First-principles data

Formula; Method; Result
Ba2TiO4(001) covered by BiCuS2(001); r²SCAN+rVV10 with HSE06 band edges; "valence band lineup (BiCuS2 measured from Ba2TiO4) 0.826 eV; conduction band lineup (BiCuS2 measured from Ba2TiO4) -3.74 eV"
Fm-3m MgS(100) on Fd-3m C(100); r²SCAN+rVV10 with HSE06 band edges; "valence band lineup (MgS measured from C) -2.91 eV; conduction band lineup (MgS measured from C) -4.38 eV"
YBO3(100) covered by tetragonal GeO2(110); r²SCAN+rVV10 with HSE06 band edges; "valence band lineup (GeO2 measured from YBO3) 0.627 eV; conduction band lineup (GeO2 measured from YBO3) -2.74 eV"
Cu3TaSe4(110) covered by CaPtF6(01-12); r²SCAN+rVV10 with HSE06 band edges; "valence band lineup (CaPtF6 measured from Cu3TaSe4) -3.43 eV; conduction band lineup (CaPtF6 measured from Cu3TaSe4) -1.18 eV"
F-43m SiGe(110) on I-42m Zr3GeO8(101); r²SCAN+rVV10 with HSE06 band edges; "valence band lineup (SiGe measured from Zr3GeO8) 3.79 eV; conduction band lineup (SiGe measured from Zr3GeO8) -0.915 eV"
GaAs(110) covered by YPtSb(110); r²SCAN+rVV10 with HSE06 band edges; "valence band lineup (YPtSb measured from GaAs) 0.893 eV; conduction band lineup (YPtSb measured from GaAs) 0.230 eV"
CaCl2(100) covered by LiNbO3(11-20); r²SCAN+rVV10 with HSE06 band edges; "valence band lineup (LiNbO3 measured from CaCl2) -0.897 eV; conduction band lineup (LiNbO3 measured from CaCl2) -2.91 eV"
AlSb(110) covered by TiO2(100) (P42/mnm); r²SCAN+rVV10 with HSE06 band edges; "valence band lineup (TiO2 measured from AlSb) -3.01 eV; conduction band lineup (TiO2 measured from AlSb) -1.19 eV"